1. Zr3C (space group R-3c): MACE-MPA-0 (machine-learned potential) lowest ω_opt(Γ) (< 0 if imaginary) 83.53 cm^-1
2. MgCdHg3Se5 (space group Imm2, orthorhombic): DFT-PBEsol lowest ω_opt(Γ) (< 0 if imaginary) 20.63 cm^-1
3. hcp elemental magnesium (space group P6_3/mmc, hexagonal): rSCAN lowest ω_opt(Γ) (< 0 if imaginary) 131.4 cm^-1
4. InGaAlP3 (space group P6_3mc, hexagonal): PET-OMat-S (machine-learned potential) lowest ω_opt(Γ) (< 0 if imaginary) 38.87 cm^-1
5. Ga3AlAs4 (space group Amm2, orthorhombic), +4.5% [100]/[010] shear strain: DFT-PBEsol lowest ω_opt(Γ) (< 0 if imaginary) 55.62 cm^-1
6. Sb2Te3 (diantimony tritelluride) (space group R-3m, rhombohedral), +1.5% strain along the [11-20] axis, no transverse cell relaxation: PET-OMAD-S+D3(BJ) (machine-learned potential) lowest ω_opt(Γ) (< 0 if imaginary) 55.44 cm^-1
7. cubic perovskite BaMoO3 (space group Pm-3m, cubic): MACE-MPA-0 (machine-learned potential) lowest ω_opt(Γ) (< 0 if imaginary) 106.8 cm^-1
8. LiMgPdAu (space group F-43m, cubic): DFT-PBE lowest ω_opt(Γ) (< 0 if imaginary) 123.2 cm^-1
9. MnZnHf2O6 (space group R3, rhombohedral): PET-OMat-S (machine-learned potential) lowest ω_opt(Γ) (< 0 if imaginary) 100.9 cm^-1
10. wurtzite indium monoarsenide (space group P6_3mc, hexagonal): GFN1-xTB (tight binding) lowest ω_opt(Γ) (< 0 if imaginary) 15.31 cm^-1
11. Zn4Se3Te (space group P3m1, trigonal): DFT-PBEsol lowest ω_opt(Γ) (< 0 if imaginary) 36.46 cm^-1
12. CdZnSeTe (space group P3m1): DFT-r2SCAN lowest ω_opt(Γ) (< 0 if imaginary) 35.71 cm^-1
13. CaSc2HfO6 (space group R32, rhombohedral): SevenNet-l3i5 (machine-learned potential) lowest ω_opt(Γ) (< 0 if imaginary) -214.0 cm^-1
14. Sn2GeSiO8 (space group P2/m, monoclinic): rigid-ion Morse (force field) lowest ω_opt(Γ) (< 0 if imaginary) -223.6 cm^-1
15. anatase titanium(IV) oxide: DFT-PBE lowest ω_opt(Γ) (< 0 if imaginary) 119.1 cm^-1, mean clamped-ion dielectric constant 6.716, orientationally averaged refractive index in the long-wavelength limit 2.592, ne − no -0.106 [observed: electronic permittivity = 6.25 (anatase, at 600 nm), refractive index = 2.52 (anatase), size of the birefringence = 0.073 (anatase, at 589 nm, uniaxial negative)]
16. layered hexagonal aluminium nitride: DFT-PBE lowest ω_opt(Γ) (< 0 if imaginary) 182.1 cm^-1, mean clamped-ion dielectric constant 4.692, orientationally averaged refractive index in the long-wavelength limit 2.166, ne − no 0.112 [observed: AlN (P63mc): electronic permittivity = 4.6, refractive index = 2.15 (at 413.3 nm)]